| Crystal | Space group | Method | Average volume per atom [Å3/atom] |
|---|---|---|---|
| monoclinic TiVPtS6 (titanium vanadium platinum sulfide) | #8 | r2SCAN+D3(BJ) | 18.6 |
| cubic Mg-Co-Ir-Sn compound MgCoIrSn | #216 | M06-SX | 15.7 |